Crystal & Case & Method & Remark & Base-10 logarithm of the diffusivity in m²/s at 25 °C & Base-10 logarithm of the diffusivity in m²/s at 100 °C & Base-10 logarithm of the diffusivity in m²/s at 400 °C \\
\hline
single Ar atom inserted into amorphous Ti35Si22N43 & avg. over cells, w/o tunneling & PBEsol + harmonic transition-state theory on rescaled r2SCAN geometries and vibrations & not checked against measurements; a most stable site has a host atom moved to another place, and a lower one may have been missed; mostly host atoms move at a saddle, so the prefactor is poor; leaves out a cell with no converged saddle; for H in metallic glasses such barriers are mostly above the measured ones; a learned potential made the glass; may be off by several orders of magnitude & -75.8 & -62.0 & -37.6 \\
single Cl atom inserted into amorphous Ru72B28 & avg. over cells, w/o tunneling & PBEsol + harmonic transition-state theory on rescaled r2SCAN geometries and vibrations & not checked against measurements; a most stable site has a host atom moved to another place, and a lower one may have been missed; one hop may have a higher saddle; mostly host atoms move at a saddle, so the prefactor is poor; leaves out a cell with no converged saddle; for H in metallic glasses such barriers are mostly above the measured ones; a learned potential made the glass; may be off by several orders of magnitude & -49.7 & -41.1 & -25.9 \\